Simulation summary

formula & space group & case & functional & remark & result \\
\hline
wurtzite zinc oxide & No. 186 & As dopant on an O site, M_tot = 1 μ_B at q = +4, M_tot = 0 μ_B at q = +3 & DFT-HSE06 & it has rearranged away from the named sites; one charge is never the lowest (negative U); the same atoms are lower as another defect; an unsure charge correction; such values missed their lab check & E_rel (q = +4, from the q = +3 geometry) 0.87 eV; S_HR in charge state +4, from the geometry of charge state +3 35; effective phonon frequency ħΩ for charge state +4 in the +4/+3 configuration coordinate diagram 21 meV; E_rel (q = +3, from the q = +4 geometry) 0.97 eV; S_HR in charge state +3, from the geometry of charge state +4 35; effective phonon frequency ħΩ for charge state +3 in the +4/+3 configuration coordinate diagram 24 meV \\
Si2H6 adsorbed on fluorinated bixbyite In2O3(111), with 3.4 bridging F per nm² & - & coverage 0.56 per nm², intact & rev-vdW-DF2//r²SCAN+rVV10 & not checked against measurements; at best metastable, as a reacted form is lower in r2SCAN+rVV10; a bond of the surface opens & adsorption energy (negative if bound) -0.53 eV \\
antipolar Pbca phase of Hf0.5Zr0.5O2 with 3.12% cation-site Y and 1.56% anion-site H substitution & - & zero stress, one Zr16Hf15YO63H special quasirandom structure (SQS) & r²SCAN+rVV10 & not checked against measurements & total energy relative to the ferroelectric orthorhombic phase (Pca21) -13.7 meV per formula unit \\
free-standing Hf0.5Zr0.5O2 slab (parent phase: tetragonal P42/nmc, orientation: (101), cation layers: 5) & - & Miller indices referred to a 3.6 × 3.6 × 5.2 Å cell, alternating Hf and Zr planes, 1 O each replaced by 2 F per surface per 45 Å² cell & LDA on r²SCAN+rVV10 geometries & not checked against measurements; the bare film is only metastable & surface reaction energy for HF on the bare film, per O swapped for 2 F with H2O eliminated (negative if downhill) -2.584 eV \\
bare Ru(0001) & - & band of the C-C stretch of CH bonded to two C and two Ru (mixed with the Ru-C stretch of C bonded to two C and four Ru; bend of CH bonded to two C and two Ru; the lower in wavenumber of 2 such; one mode per cell) at the reacting site after the step RuCp2 → C10H9Ru* + H* (RuCp2 dissociates at a C-H bond of a ring), 1.0 nm² cell & rev-vdW-DF2 & not checked against measurements; the product may have lower forms & I_IR per cell (E ⊥ surface) 0.4 km/mol \\
silicon & No. 227 & Si-site Tl impurity at the 90-degree Shockley partial dislocation, Burgers vector 1/6⟨112⟩, line along ⟨110⟩, glide plane (111), core structure: glide set, with the single-period reconstruction, one defect per 15.4 Å of line & DFT-r2SCAN & this method missed its lab check & defect–dislocation interaction energy, attraction counted as positive, Fermi energy 0.08 eV above the valence band edge 0.74 eV; defect–dislocation interaction energy, attraction counted as positive, Fermi energy 0.59 eV above the valence band edge 0.75 eV \\
wurtzite GaN & P63mc & Mn on Ga's site next to interstitial H, net spin 4 μB at charge +1 and 5 μB at charge 0 & DD-r²SCAN & - & mass-weighted structural difference ΔQ = (Σ m_i ΔR_i²)^½ between charge states +1 and 0 1.69 amu^½ Å; largest atom displacement on changing charge state, +1/0 0.18 Å \\
hydroxylated monoclinic ZrO2(-111), with 4.5 bridging OH per nm² & - & band of the symmetric Mo-O stretch of O bonded to Mo and Zr (one mode per cell) at the reacting site after the step O-H* + MoO2Cl2 → O-MoO2Cl* + HCl, 1.3 nm² cell & r²SCAN+rVV10 & such values missed their lab check in r2SCAN+rVV10; the product may have lower forms & vibrational frequency in the harmonic approximation 876 cm-1; harmonic frequency of the deuterated isotopologue (D replacing H) 876 cm-1 \\
elementary step SiH3CH3* → SiH2CH3* + H* on the F-precovered (5.1 per nm²) Si-terminated PtSi(011) surface, axes b < a < c & - & cell cross-section 1.58 nm^2 & harmonic transition-state theory on optB88-vdW//rev-vdW-DF2 & the same calculation in rev-vdW-DF2 missed its lab check on clean surfaces' barriers; any barrier to entering the layer is left out & log10 of the reactive sticking probability at 300 °C, assuming no blocking by the layer -3.7 \\
substitutional Sc on an Hf site near the amorphous HfO2/amorphous SiO2 interface & - & distance to interface 2 = 0.0 Å, in a-HfO2, O coordination number 7 & HISS & one site in one model; shallow levels aren't counted; a charge that is stable in HSE06 wasn't tried in r2SCAN & stable charge state at the VBM of amorphous HfO2 1 e; stable charge state at the CBM of amorphous HfO2 -1 e \\
C_Si + H near the 4H-SiC/SiO2 interface (polar faces) & - & interface 2 (SiO2 on the carbon face, (000-1), of 4H-SiC), 6.4 Å into the 4H-SiC & DFT-HSE06 & one site in one model; the passivant doesn't stay bonded at the defect; not checked against measurements & ΔE_r for passivation at E_F = (E_c + E_v)/2 of 4H-SiC (atoms exchanged with H2 molecules, negative = exothermic) 0.69 eV \\
bare r-TiO2(110) (r = rutile) & - & etch step *Ti + *OH + HF(g) → *Ti-F + H2O(g) (HF turning OH into H2O; once the site has reacted with 1 HF), 1.15 nm^2 surface supercell & r²SCAN+rVV10 & not checked against measurements; a better way to the gas may need less; sensitive to the slab's thickness & reaction energy of the product desorption step 1.76 eV \\
β-gallium oxide & - & Pt dopant on a Ga site, charge -1, on the Ga site with 6 O at 1.94 to 2.07 Å, atom: Pt with 5 O at 2.02 to 2.61 Å, part of the defect & HSE06 ΔSCF on r²SCAN geometries & such values missed their lab check, which had only other elements & Pt 4f core-level binding energy shift relative to substitutional Pt on the Ga site in charge state +1 -4.44 eV \\
a free-standing (100) film of 6 cation layers cut from polar orthorhombic (Pca21) Hf0.5Zr0.5O2 & - & polar axis c, Hf and Zr in alternate planes, 1×2 cell, bare, doped with 2 Nd for Hf and 1 O vacancy per 51 Å² cell, dopants in the outermost cation layer at the face with the lower vacuum level before doping & PBEsol on r²SCAN+rVV10 geometries & the same calculation in r2SCAN+rVV10 missed its lab check; the doped film is only metastable; the doped film is only metastable with the dopants in the middle & ΔE_seg from the slab center, negative if favorable -0.828 eV per Nd \\
gaseous Rh(hfac) & - & name: (hexafluoroacetylacetonato)rhodium & G0W0@ωB97X-D3(BJ)//ωB97X-D3(BJ) & not checked against measurements; a ground state's spin is unsure & BE of occupied level 7 (levels counted from the highest, degeneracies grouped) 10.3 eV; BE of occupied level 8 (levels counted from the highest, degeneracies grouped) 10.7 eV; BE of occupied level 9 (levels counted from the highest, degeneracies grouped) 11.2 eV; BE of occupied level 10 (levels counted from the highest, degeneracies grouped) 11.9 eV; BE of occupied level 11 (levels counted from the highest, degeneracies grouped) 12.1 eV; BE of occupied level 12 (levels counted from the highest, degeneracies grouped) 12.4 eV \\
threefold-coordinated Ga with a dangling bond, bonded to two As and one O, near the interface of Al2O3 on the cation-terminated In0.5Ga0.5As(001) surface & - & 0.5 Å into the In0.5Ga0.5As from interface 1, the upper cation-terminated (001) face of In0.5Ga0.5As against Al2O3, total charge 0, reaction: among the atoms of Ga• + NH3, a step that breaks N-H and forms Ga-H and Al-O & DFT-HSE06 & one path at one site in one model; a more direct path may be much lower; an end point may not be fully relaxed; not checked against measurements & E_TS relative to neutral DB + NH3(g) 1.56 eV \\
a shorted capacitor of tetragonal (P4mm) BaTiO3 (001) between Pt(001) electrodes & - & 17 cation planes thick, ending in TiO2, fcc Pt strained to fit the film, abrupt single-domain model, with Sn in place of all the outermost cations at its top interface, polarized toward the top interface, reached by spontaneous reversal from the opposite polarity & r²SCAN+rVV10 & not checked against measurements & zero-field polarization along the film normal for the mid-film geometry 42.4 μC/cm²; electric displacement at the centre of the film 44.1 μC/cm²; ε_zz at the film center (relative to bulk at the same in-plane lattice) 0.9 %; mean out-of-plane polar cation–anion off-centring in the bulk material 0.14 Å \\
bond scission SiH3CH3* → SiH2CH3* + H* on Ru/Si-terminated CsCl-structure RuSi(110) bearing 6.2 coadsorbed CO per nm² & - & cell cross-section 0.97 nm^2 & RPBE//rev-vdW-DF2 & it may split as it lands & activation barrier relative to the adsorbed reactant 0.67 eV \\
α-cristobalite SiO2(101) with 4.9 single silanols per nm² & - & band of the bend of OH bonded to Hf (mixed with the torsion of OH bonded to Si; one mode per cell) at the reacting site after the step Hf-O-H* + AlMe3 → Hf-O-AlMe2* + CH4 (earlier: HfCl4 binds at O-H and loses Cl as HCl, then H2O replaces the grafted group's Cl with OH, releasing HCl (three times)), 1.6 nm² cell & rev-vdW-DF2 & such values missed their lab check in r2SCAN+rVV10; the product may have lower forms; less sure, as it couples to atoms that were held & vibrational frequency in the harmonic approximation 472 cm-1 \\
hydroxylated monoclinic HfO2(001), with 7.6 bridging OH per nm² & - & Cl atom (in Cl2Hf; bonded to Hf) of the adsorbed product of the step O-H* + O-HfCl3* → (O)2HfCl2* + HCl (earlier: HfCl4 binds at O-H and loses Cl as HCl), coverage 0.95 per nm² & r²SCAN ΔSCF on r²SCAN+rVV10 geometries & not checked against measurements; the product may have lower forms & Cl 2p3/2 binding energy shift relative to Cl bonded to Hf in gas-phase HfCl4 -2.41 eV; ΔBE_initial(Cl 2p3/2) vs. Cl bonded to Hf in HfCl4(g) -1.48 eV; final-state term of ΔBE(Cl 2p3/2) vs. gas-phase HfCl4 (reference Cl bonded to Hf) -0.93 eV \\
F⁻-induced Si–N bond scission in SiF3-N(SiH3)2 (a cluster representing silicon nitride) in water & - & 4 extra explicit H2O, [etchant] = 1 M, associative pathway & LC-ωPBE-D3(BJ)/SMD//B3LYP-D4 & this method missed its lab check; the change with temperature is unreliable; ωB97M-V's Si-N barriers are far below those from measured etch rates & per-bond log10 TST rate (rate in s⁻¹) for 1 M etchant at T = 80 °C 5.7 \\
niobium diboride & No. 191 & vacancy-mediated migration of Pd, substitutional on the Nb site, paired with V_Nb & DFT-r2SCAN & - & Bader charge of Pd in the lowest-energy configuration -0.05 e; μ(Pd) in the lowest-energy state 0 Bohr magnetons; ΔV_rel (ground state) -2.1 Å^3; shortest Pd–B interatomic distance in the most stable configuration 2.14 Å \\
amorphous phase of In-Ga-Zn-O with 5:1:3 cation stoichiometry & - & O atom (bonded to 2 In and 1 Ga; 2.71 Å from the defect) at an O vacancy holding one H (charge -1; as H on metal; the missing O was bonded to 3 In and 1 Zn; nearest metals In at 1.6 Å, In at 2.0 Å, Zn at 2.1 Å, In at 2.7 Å and In at 3.4 Å) & DFT-r2SCAN & such values missed their lab check; a learned potential made the glass; it may ionize in a larger cell; metals trap two of the electrons, and in HSE06 such forms are almost never as stable as charge +1 & ¹⁷O C_Q 5.24 MHz; electric-field-gradient (EFG) asymmetry η 0.23 \\
amorphous oxide of In and Ga in the atomic ratio 2:1 & - & Ga atom (bonded to 4 O; to 5 O without the defect; 2.07 Å from the defect) at an O vacancy holding one H (charge -1; as H on metal; the missing O was bonded to 3 In and 1 Ga; nearest metals In at 1.9 Å, Ga at 2.1 Å, In at 2.1 Å, In at 2.6 Å and In at 3.3 Å) & HSE06 on r²SCAN geometries & such values missed their lab check; a learned potential made the glass; the structure isn't a minimum in HSE06; it may ionize in a larger cell; metals trap two of the electrons, and in HSE06 such forms are almost never as stable as charge +1 & ⁷¹Ga quadrupole coupling constant (C_Q) 20.5 MHz \\